First-principles data

Compound  Space group  System  Functional  Result
Sc3SbO7  Cmcm  -  r²SCAN  K_0 188 GPa
AgAl6  R-3  -  r²SCAN  silver electric field gradient (V_zz) 0.00 ×10²¹ V/m²; aluminum electric field gradient (V_zz) 0.41 ×10²¹ V/m²; quadrupole asymmetry parameter for aluminum 0.61; Al quadrupolar coupling magnitude 1.47 MHz; highest NQR transition frequency for Al 0.414 MHz
CuMnCl6  C2/m  -  r2SCAN+U+rVV10 shifted to the HSE06 gap  long-wavelength limit of the optical refractive index n_∞ 2.19; ε_inf 4.81; RI at 589 nm 2.53; zero-frequency electronic birefringence Δn(0) 0.246; Δn(589 nm) 0.489; photon energy at which the direct absorption coefficient reaches 1 μm⁻¹ 1.81 eV
YMg2Rh2  P4/mbm  -  r²SCAN  avg. Bader vol. (Y) 17.0 Å^3; avg. Bader vol. (Mg) 5.8 Å^3; avg. Bader vol. (Rh) 30.5 Å^3
Rb2PbGe2S6  C2/c  -  r2SCAN+rVV10  volume per atom 28.0 Å³ per atom
Cs3Pu3SbSe8  R-3m  -  r2SCAN+rVV10  formation enthalpy -1.52 eV per atom
SrAsSe2F  P4/nmm  -  r2SCAN+rVV10  volume per atom 21.9 Å³ per atom
TaHPo2  R3m  -  r2SCAN+rVV10  electron effective mass 0.48 m_0
CuInHfS3  Cmcm  -  r²SCAN  computed VBM–CBM gap 0.99 eV
Heusler Co2FeIn  Fm-3m  -  r²SCAN  Co local moment 1.47 μ_B; Fe local moment 3.06 μ_B; In local moment -0.06 μ_B
BaSrCeCrO6  P1  -  HSE06  computed VBM–CBM gap 2.37 eV
Zr2Rh5Si  Pbam  -  r²SCAN  real part of the dielectric constant at a wavelength of 633 nm 15; Im(ε) at 633 nm 28
Ni4GeVO8  I-4m2  -  r2SCAN+U  V 3d orbital occupancy per atom 3.0; mean energy of the filled vanadium 3d states measured from the valence band edge -3.85 eV; O 2p orbital occupancy per atom 5.1; mean energy of the filled oxygen 2p states measured from the valence band edge -4.69 eV
YAgAuAl  F-43m  -  r²SCAN  K_0 102 GPa
MnSiS4  C2/m  -  r2SCAN+rVV10  pressure coefficient of the band gap dE_g/dP -39.3 meV/GPa; computed ∂E_g/∂(ln V) 1.11 eV; computed slope of the minimum direct gap vs. ln(V/V_0) 1.36 eV; d ln M/d ln V 0.21; bulk modulus 28.2 GPa
IrPd3Sn4  Pm  -  r²SCAN  unscreened Drude plasma energy 4.03 eV; lowest bare plasma energy over all polarisations 2.97 eV; lowest plasmon energy ħω_pl 15.46 eV; fraction of incident sunlight absorbed by an opaque specimen 43 %; luminous transmittance of a 10 nm thick film 22 %; hyperbolic bandwidth 0.00 eV
Zr5Si  Cmmm  -  r²SCAN  C44 38.5 GPa; C55 15.4 GPa; C66 39.2 GPa
YAuAl  P-62m  -  r²SCAN  avg. Bader vol. (Y) 15.4 Å^3; avg. Bader vol. (Au) 33.4 Å^3; avg. Bader vol. (Al) 13.5 Å^3
Ca6Cu2Ga  Immm  -  r²SCAN  volume per atom 28.8 Å³ per atom
Hf3RhCu2  Cmmm  -  r²SCAN  C11 213 GPa; C12 107 GPa; C13 137 GPa; C22 224 GPa; C23 131 GPa; C33 207 GPa
AlPaGeO6  P-31c  -  r²SCAN  aluminum electric field gradient (V_zz) 0.38 ×10²¹ V/m²; quadrupole asymmetry parameter for aluminum 0.00; Al quadrupolar coupling magnitude 1.35 MHz; highest NQR transition frequency for Al 0.406 MHz; protactinium electric field gradient (V_zz) -36.7 ×10²¹ V/m²; quadrupole asymmetry parameter for protactinium 0.00
Rb2MgNp2S6  C2/m  -  r2SCAN+rVV10  mean atoms-in-molecules (AIM) charge on Rb 0.82 e; mean atoms-in-molecules (AIM) charge on Mg 1.71 e; mean atoms-in-molecules (AIM) charge on Np 2.06 e; mean atoms-in-molecules (AIM) charge on S -1.25 e
Ba2RuIrGe2  P-4m2  99Ru Mössbauer spectrum  r2SCAN+rVV10  Ru isomer shift δ (vs. Ru metal) -0.48 mm/s; Ru quadrupole coupling constant 0.21 mm/s; ruthenium electric field gradient (V_zz) 2.68 ×10²¹ V/m²; quadrupole asymmetry parameter for ruthenium 0.00
Ca2UO5 (dicalcium uranate)  P2_1/c  -  r²SCAN  nearest-neighbour U–O distance 1.96 Å; nearest-neighbour Ca–O distance 2.26 Å